DFT results

K₆Li₅TlBa₅Zn₆GeF₃₆ (space group Cm)
functional: G0W0 with spin-orbit coupling
calculated band gap Eg: 6.93 eV

Ti2Ge3Si (space group Pmma), (112) surface
functional: r2SCAN meta-GGA
surface formation energy: 1.33 J/m2

GaSi22O44(AsO4) (space group C2)
functional: r2SCAN meta-GGA
V/N: 12.7 Å3/atom

RhCuCd2Sb2 (space group I-42d)
functional: r²SCAN+rVV10
calculated density: 8.53 g/cm^3
atomisation energy per atom: 3.19 eV/atom
Fermi-level density of states: 0.365 per eV per atom

KGaHf₂O₆ (space group Cmcm)
functional: r²SCAN+rVV10
V/N: 14.6 Å3/atom

MgZrSb (space group P4/nmm)
functional: r2SCAN meta-GGA
calculated density: 5.64 g/cm^3
energy above the lowest-energy combination of other phases: -38 meV/atom
atomisation energy per atom: 3.95 eV/atom
Fermi-level density of states: 0.24 per eV per atom

Ba₁₅BiCu₈W₈O₄₈ (space group P1)
functional: r²SCAN+U
modulus of rigidity (G): 56 GPa
modulus of elasticity in tension: 146 GPa

Ga3Mo6N4 (space group P-6m2)
functional: r2SCAN meta-GGA
V/N: 12.2 Å3/atom

Ta2W17Ir (space group P4/nmm)
functional: r2SCAN meta-GGA
modulus of rigidity (G): 140 GPa
modulus of elasticity in tension: 364 GPa

KAlP2 (space group C2221)
functional: HSE06 hybrid DFT
total magnetic moment per atom: 0.00 μB per atom

In₃BO₆(101) (space group Pnma)
functional: r2SCAN meta-GGA
surface formation energy: 1.05 J/m2

EuZnIn₁₂Se₇S₇ (space group P3)
functional: HSE06 hybrid DFT
calculated band gap Eg: 1.12 eV

YAlHf₂O₇ (space group Cmcm)
functional: r2SCAN meta-GGA
modulus of rigidity (G): 124 GPa
modulus of elasticity in tension: 315 GPa

UCo2B2 (space group I4/mmm), (102) surface, no spin
functional: DFT (PBEsol)
surface formation energy: 2.63 J/m2

NaAg₃Ge₄Si₃S₁₂ (space group R3c)
functional: r²SCAN+rVV10
total magnetic moment per atom: 0.00 μB per atom

Ta9In3N4 (space group P-31m)
functional: r2SCAN meta-GGA
formation energy from the elements: -0.68 eV/atom